Computed values

[optB88-vdW] Ti4GaSn [No. 187]: formation energy = -0.32 eV/atom
[PET-OMAD-S (machine-learned potential)] Ca2Rh2Hg [No. 71]: formation energy = -0.39 eV/atom